Relaxed structures from a DFT study of interstitial O near the interface of amorphous Al2O3 on β-Ga2O3(-201)

They can include metastable forms and reference structures, such as a clean host or a free molecule. Learned potentials proposed many of the starting structures, and made any amorphous part.

A periodic cell (Al96Ga120O325), relaxed in HSE06:
541
Lattice="10.9108 10.5813 0 -10.2616 10.5813 0 0 0 25.3893" pbc="T T T"
Al 0.46 9.939 0.024
Al 0.791 20.514 0.015
Ga -4.614 8.682 0.115
Ga 5.969 8.685 0.109
Ga 3.674 6.658 0.213
Ga 4.009 17.232 0.207
Ga -0.708 2.249 0.344
Ga -0.388 12.837 0.347
Ga 1.686 4.236 0.433
Ga -2.43 10.73 0.417
Ga 8.161 10.725 0.413
Ga 2.016 14.813 0.433
O 3.374 4.855 0.814
O -5.133 6.939 0.768
O 5.446 6.942 0.767
O 3.702 15.431 0.811
O -2.979 9.081 1.024
O 7.611 9.073 1.011
O 0.991 2.665 1.064
O 0.401 5.52 1.056
O -5.816 9.948 1.101
O 4.76 9.951 1.092
O 1.309 13.251 1.073
O 6.531 14.596 1.148
O 0.729 16.094 1.062
O -2.191 6.138 1.154
O 9.925 11.042 1.163
O -0.671 11.053 1.172
O 6.975 12.014 1.244
O -6.374 12.485 1.236
O 4.203 12.488 1.228
O -4.054 14.597 1.16
O -1.864 16.712 1.162
O 2.611 7.693 1.284
O -0.097 8.501 1.306
O -8.729 10.417 1.302
O 1.842 10.429 1.311
O -3.609 12.015 1.263
O 2.947 18.261 1.278
O 0.237 19.062 1.299
O -1.771 3.389 1.395
O -1.445 13.965 1.417
Ga -4.129 5.885 2.011
Ga -3.812 16.469 2.009
Ga -5.922 14.344 2.079
Ga 4.665 14.339 2.076
Ga 1.039 7.194 2.24
Ga -1.895 8.03 2.175
Ga -7.363 9.264 2.153
Ga 3.213 9.279 2.153
Ga -8.177 12.175 2.213
Ga 2.397 12.182 2.221
Ga 1.375 17.754 2.23
Ga -1.565 18.597 2.163
Ga -5.188 11.369 2.413
Ga 5.386 11.376 2.402
Ga -1.208 4.955 2.462
Ga -2.991 13.48 2.481
Ga 7.589 13.488 2.464
Ga -0.881 15.523 2.479
Ga 0.256 10.112 2.622
Ga 0.597 20.675 2.611
O 2.763 3.211 3.144
O 4.934 5.315 3.113
O -3.465 7.365 3.141
O 7.118 7.361 3.131
O 5.265 15.889 3.111
O -0.687 6.728 3.242
O 3.086 13.789 3.152
O -2.919 4.646 3.34
O -6.937 10.959 3.29
O 3.629 10.962 3.28
O -4.756 13.104 3.335
O 5.823 13.103 3.314
O -0.357 17.287 3.253
O 0.635 1.071 3.45
O 2.075 6.032 3.422
O -6.289 8.175 3.416
O 4.288 8.185 3.409
O 1.483 8.835 3.406
O 9.263 9.438 3.416
O -1.33 9.453 3.448
O -2.593 15.216 3.362
O 2.409 16.602 3.426
O 1.832 19.395 3.382
O -0.053 3.93 3.529
O 6.455 10.245 3.471
O -4.128 10.251 3.511
O 0.947 11.66 3.48
O 8.658 12.338 3.546
O -1.935 12.346 3.603
O 0.266 14.506 3.571
Ga 3.783 6.498 3.952
Ga -4.594 8.53 4.017
Ga 5.988 8.533 3.995
Ga 4.119 17.066 3.959
Ga -0.572 2.263 4.087
Ga 1.662 4.358 4.051
Ga 8.122 10.678 4.096
Ga 1.99 14.933 4.072
Ga -2.467 10.683 4.159
Ga -0.252 12.845 4.153
Ga -0.821 6.899 5.113
Ga -7.041 11.084 5.147
Ga 3.507 11.096 5.137
Ga -0.484 17.439 5.124
Ga -3.005 4.768 5.198
Ga 1.386 8.953 5.247
Ga -4.875 13.224 5.195
Ga 5.705 13.212 5.181
Ga -2.693 15.344 5.212
Ga 1.755 19.49 5.218
O -1.292 5.217 5.662
O 0.86 7.278 5.731
O -7.486 9.412 5.736
O 3.072 9.426 5.74
O -5.348 11.531 5.712
O 5.213 11.516 5.655
O 7.416 13.648 5.662
O -0.984 15.773 5.723
O 1.199 17.831 5.727
O -3.18 13.658 5.751
O -0.678 2.376 5.927
O 1.508 4.481 5.919
O 3.676 6.6 5.861
O -4.704 8.69 5.903
O 5.874 8.698 5.881
O 8.027 10.806 5.928
O 1.841 15.051 5.939
O 4.016 17.164 5.868
O -1.637 18.605 5.94
O 0.577 20.703 5.907
O -4.152 5.939 5.974
O -1.963 8.045 5.97
O 0.22 10.158 6.002
O -2.564 10.832 6
O -8.164 12.284 5.957
O 2.403 12.284 5.988
O -0.378 12.963 6.001
O -6.026 14.412 5.954
O 4.575 14.401 5.968
O -3.838 16.535 5.959
Ga 0.527 1.108 6.9
Ga -0.271 4.149 6.927
Ga 4.859 5.379 6.942
Ga -6.463 8.334 6.939
Ga 4.1 8.35 6.939
Ga 9.263 9.568 6.903
Ga 6.254 10.462 6.914
Ga 8.44 12.603 6.921
Ga 2.682 3.249 6.981
Ga 1.905 6.236 6.955
Ga -3.514 7.467 6.981
Ga 7.062 7.49 6.963
Ga -1.345 9.584 6.997
Ga -4.322 10.474 6.976
Ga 0.838 11.712 6.997
Ga -2.148 12.605 7.015
Ga 3.032 13.818 6.996
Ga 0.042 14.718 6.989
Ga 5.208 15.936 6.973
Ga 2.247 16.794 6.954
O -1.862 3.625 7.83
O 9.7 11.301 7.84
O 6.829 12.034 7.833
O 2.527 7.785 7.949
O 2.864 18.353 7.943
O 0.91 2.904 7.982
O 3.108 5.027 7.983
O 0.353 5.662 7.988
O -5.299 7.115 7.987
O 5.28 7.128 7.971
O -3.122 9.227 7.996
O 7.463 9.24 7.975
O -5.871 9.892 7.97
O 4.719 9.892 7.962
O -0.942 11.361 8.011
O -3.713 12.026 8
O 1.252 13.482 8.001
O -1.526 14.156 8.007
O 3.445 15.599 7.999
O 0.679 16.246 7.995
O -0.311 8.518 8.235
O -8.722 10.64 8.2
O 1.878 10.645 8.232
O -6.535 12.769 8.212
O 4.079 12.77 8.244
O -4.362 14.9 8.214
O -2.169 17.006 8.218
O 0.02 19.111 8.203
O -2.496 6.399 8.25
O 6.247 14.875 8.251
Ga -2.963 4.702 8.831
Ga -0.803 6.84 8.798
Ga 1.387 8.962 8.778
Ga -7.027 11.086 8.755
Ga 3.58 11.087 8.768
Ga -4.854 13.226 8.787
Ga 5.791 13.184 8.818
Ga -2.679 15.344 8.8
Ga -0.476 17.439 8.784
Ga 1.724 19.53 8.757
Ga 9.648 11.369 9.67
O 8.362 12.713 9.728
Ga 0.755 3.069 9.845
Ga 5.178 7.254 9.838
Ga 7.333 9.399 9.841
Ga 2.982 5.151 9.853
Ga -5.412 7.249 9.854
Ga -3.238 9.377 9.855
Ga -1.066 11.498 9.867
Ga 1.111 13.629 9.858
Ga 3.315 15.734 9.868
O 0.296 1.369 10.398
O 2.467 3.477 10.395
O 4.673 5.59 10.423
O -3.727 7.702 10.42
O 6.861 7.712 10.412
O -1.548 9.816 10.416
O 9.032 9.828 10.405
O 0.63 11.943 10.408
O 2.809 14.056 10.406
O 5.002 16.167 10.445
O -6.579 8.438 10.628
O 4.008 8.432 10.62
O 1.261 9.09 10.639
O -4.401 10.579 10.615
O -7.146 11.221 10.618
O 3.456 11.215 10.637
O -2.226 12.699 10.636
O -0.048 14.823 10.634
O 1.576 19.681 10.621
O -0.387 4.243 10.685
O -3.097 4.883 10.709
O 1.837 6.343 10.666
O -0.913 6.99 10.673
O 6.189 10.589 10.662
O 5.639 13.337 10.694
O -4.971 13.358 10.65
O -2.789 15.483 10.667
O 2.158 16.922 10.674
O -0.589 17.582 10.652
O 8.369 12.7 11.143
Ga -5.95 9.993 11.621
Ga 4.628 9.961 11.627
Ga -8.917 10.875 11.63
Ga 1.676 10.866 11.63
Ga -3.787 12.118 11.647
Ga -6.739 13.004 11.65
Ga 0.28 5.782 11.69
Ga -2.713 6.665 11.706
Ga 2.456 7.876 11.667
Ga -0.504 8.744 11.668
Ga 3.836 13.011 11.668
Ga -1.601 14.247 11.657
Ga -4.566 15.12 11.705
Ga 6.022 15.123 11.748
Ga 0.577 16.354 11.68
Ga -2.376 17.226 11.696
Ga 2.774 18.464 11.666
Ga -0.182 19.331 11.666
Ga 6.687 12.094 11.828
Ga -1.908 3.792 11.865
O 0.113 10.298 12.623
O -8.285 12.408 12.626
O 2.292 12.403 12.631
O -6.144 14.553 12.649
O -1.745 18.77 12.648
O 0.419 20.901 12.612
O -4.278 6.114 12.694
O -2.07 8.198 12.66
O -7.726 9.627 12.667
O 2.874 9.614 12.674
O -5.538 11.769 12.71
O -3.339 13.893 12.735
O 4.42 14.561 12.661
O -3.946 16.666 12.687
O -1.477 5.459 12.829
O 0.681 7.543 12.791
O -4.917 8.935 12.842
O -2.749 11.042 12.839
O 5.016 11.775 12.779
O -0.56 13.169 12.834
O -1.15 16.013 12.767
O 0.999 18.142 12.786
O 1.301 4.698 12.873
O 5.671 8.919 12.856
O 7.195 13.975 12.872
O 1.603 15.273 12.861
O -0.861 2.634 12.96
O 3.461 6.856 12.957
O 7.8 11.027 12.959
O 3.772 17.444 12.967
Ga -1.051 11.491 13.349
Ga 0.853 3.018 13.435
Ga -3.232 9.37 13.419
Ga 9.523 11.512 13.355
Ga 1.132 13.593 13.392
Ga 2.972 5.162 13.466
Ga -5.441 7.296 13.476
Ga 5.157 7.275 13.475
Ga 7.36 9.33 13.454
Ga 3.269 15.749 13.468
Al 2.788 9.736 14.445
Al -7.806 9.756 14.437
Al -5.598 11.806 14.514
Al -3.376 13.971 14.535
Al 0.557 7.649 14.608
Al 4.974 11.805 14.587
Al 7.175 14.011 14.645
Al -1.126 16.09 14.591
Al 0.874 18.245 14.603
Al -1.461 5.52 14.657
O -6.149 10.173 14.94
O 4.436 10.159 14.965
O -3.969 12.35 14.996
O -2.058 3.909 15.14
O 0.184 5.988 15.135
O 1.612 10.827 15.147
O -8.97 10.855 15.147
O 6.593 12.372 15.063
O -1.718 14.469 15.069
O 0.504 16.578 15.117
O 2.156 8.242 15.166
O -1.182 11.563 15.185
O 9.406 11.581 15.206
O 1.044 13.484 15.216
O -4.593 15.12 15.212
O 2.474 18.845 15.161
O 0.768 2.952 15.263
O 2.886 5.055 15.272
O -2.588 6.706 15.349
O -5.265 7.407 15.318
O 5.338 7.376 15.319
O -3.33 9.507 15.26
O 7.256 9.482 15.289
O 5.952 15.167 15.281
O 3.172 15.631 15.274
O -2.25 17.268 15.316
O -0.607 8.762 15.403
O -6.732 12.9 15.365
O 3.829 12.909 15.396
O -0.286 19.356 15.406
Al -3.824 16.658 15.925
Al -4.171 6.132 15.985
Al -8.399 12.309 16.029
Al 2.158 12.294 16.02
Al -2.958 11.266 16.113
Al 7.63 11.267 16.133
Al -6.198 14.488 16.109
Al 4.363 14.506 16.137
Al -0.946 2.744 16.236
Al -5.035 9.079 16.163
Al 5.559 9.052 16.187
Al -0.089 10.361 16.169
Al 10.492 10.376 16.181
Al -0.624 13.322 16.206
Al -2.132 8.309 16.438
Al 8.452 8.309 16.441
Al 1.362 5.153 16.455
Al 1.68 15.765 16.457
Al 2.329 8.315 16.972
Al 2.652 18.918 16.965
O 0.104 1.388 17.136
O -4.627 10.717 17.062
O 5.953 10.705 17.074
O 0.427 11.958 17.123
O 8.293 12.848 17.088
O -2.292 12.852 17.052
O -0.108 4.187 17.206
O -1.878 10.21 17.238
O 0.229 14.761 17.183
O -3.855 8.072 17.337
O 3.939 9.043 17.268
O -6.648 9.065 17.258
O 8.712 10.214 17.25
O 1.817 17.392 17.346
O 2.659 4.185 17.436
O -3.661 5.261 17.426
O 1.499 6.787 17.353
O 6.744 8.075 17.353
O -3.333 15.834 17.394
O 1.027 9.461 17.454
O 2.986 14.806 17.457
O 1.356 20.062 17.453
O -7.661 11.627 17.559
O 2.913 11.61 17.553
O -1.284 7.203 17.717
O -5.166 14.109 17.671
O 5.415 14.101 17.7
O -0.958 17.781 17.711
Al -6.175 10.729 17.921
Al 4.401 10.716 17.924
Al -3.287 13.991 18.082
Al 7.293 13.991 18.116
Al -9.191 11.022 18.293
Al 1.387 11.007 18.29
Al -2.372 5.947 18.381
Al -2.06 16.533 18.363
Al 3.814 4.122 18.733
Al 0.324 7.421 18.695
Al 0.646 18.004 18.697
Al -2.479 11.115 18.822
Al 8.112 11.122 18.831
Al 4.139 14.709 18.754
Al -0.375 4.108 18.933
Al -0.048 14.691 18.913
O -2.125 4.258 19
O -1.798 14.842 18.971
Al -3.966 8.269 19.115
Al 6.625 8.272 19.123
O -3.638 12.499 19.162
O 6.945 12.494 19.183
O 0.104 5.751 19.565
O 2.102 7.909 19.627
O 0.435 16.329 19.558
O 2.426 18.491 19.629
O 4.17 5.566 19.67
O -3.11 6.811 19.731
O -5.668 8.346 19.714
O 4.92 8.343 19.716
O -3.046 9.629 19.705
O 7.544 9.632 19.714
O -5.895 11.029 19.668
O 4.677 11.026 19.67
O 4.496 16.154 19.685
O -2.786 17.385 19.727
O 0.458 2.875 19.866
O -0.285 8.586 19.925
O -1.13 11.264 19.893
O 9.463 11.267 19.899
O 0.774 13.457 19.86
O 0.04 19.169 19.924
O -9.1 10.759 19.959
O 1.478 10.757 19.958
O -6.779 13.525 20.005
O 3.797 13.523 20.014
Al 3.605 7.18 20.121
Al 3.928 17.767 20.131
Al 5.527 12.647 20.281
Al -5.046 12.651 20.279
Al 1.934 3.068 20.823
Al 1.227 9.106 20.847
Al -6.175 9.718 20.796
Al 4.407 9.713 20.797
Al 2.246 13.647 20.822
Al 1.554 19.689 20.845
Al -0.064 1.274 20.909
Al -1.531 9.603 20.867
Al 9.057 9.604 20.869
Al 0.253 11.854 20.905
O -4.455 14.3 20.973
O 6.123 14.301 20.973
Al 5.024 5.298 21.344
Al 0.318 5.821 21.312
Al 0.641 16.398 21.306
Al -2.603 6.495 21.402
Al 5.349 15.884 21.352
Al -2.279 17.073 21.398
O 1.659 4.659 21.669
O 1.98 15.236 21.67
O -1.353 5.236 21.84
O -6.495 6.869 21.811
O 4.089 6.862 21.803
O -7.672 9.425 21.764
O 2.909 9.425 21.766
O -1.029 15.813 21.838
O -1.94 8.03 21.922
O 0.007 10.239 21.92
O -1.615 18.607 21.921
O 0.337 20.819 21.92
O 1.567 1.825 21.957
O 0.902 7.319 22.004
O -4.857 12.056 21.974
O 5.724 12.053 21.974
O 1.878 12.404 21.956
O 1.226 17.894 22.001
O -4.181 6.24 22.083
O 6.403 6.238 22.077
O -5.049 9.323 22.085
O 5.536 9.319 22.083
O -1.095 2.205 22.24
O -0.779 12.787 22.241
O -2.445 10.537 22.326
O 8.143 10.537 22.326
Al -4.103 10.65 22.75
Al 6.482 10.647 22.745
O 4.285 4.407 22.766
Al -5.102 7.65 22.825
Al 5.481 7.646 22.821
Al -4.658 13.715 22.763
Al 5.927 13.713 22.761
O 4.61 14.991 22.773
Al -1.701 3.73 22.9
Al -1.379 14.312 22.903
Al 2.644 4.76 23.166
Al -1.003 11.224 23.215
Al 9.586 11.223 23.214
Al 2.966 15.336 23.166
O -3.397 3.688 23.489
O -3.075 14.277 23.495
Al -7.48 9.407 23.553
Al 3.103 9.408 23.554
Al 1.735 1.718 23.678
Al 0.977 7.371 23.734
Al -1.96 8.3 23.667
Al 2.053 12.297 23.676
Al 1.302 17.946 23.731
Al -1.637 18.875 23.666
O -3.668 7.974 23.984
O 6.916 7.967 23.98
O 2.055 3.408 24.144
O -7.208 11.11 24.099
O 3.372 11.111 24.095
O 2.376 13.985 24.144
O 2.195 6.133 24.211
O -0.723 7.046 24.237
O -6.315 8.159 24.186
O 4.265 8.158 24.183
O 2.519 16.709 24.21
O -0.398 17.619 24.236
O 1.526 8.951 24.261
O 1.855 19.526 24.255
O 0.239 1.022 24.354
O -0.839 4.152 24.401
O -1.173 9.729 24.403
O 9.42 9.722 24.397
O 0.556 11.607 24.358
O -4.994 12.996 24.408
O 5.593 12.993 24.403
O -0.521 14.726 24.412
O -4.391 10.499 24.501
O 6.189 10.494 24.495
O 8.589 12.245 24.674
O -2.005 12.253 24.682
Al -5.772 11.548 25.142
Al 4.811 11.548 25.137
Al 7.142 13.447 25.142
Al -3.447 13.454 25.148
Al -1.002 5.659 25.288
Al -0.675 16.237 25.296
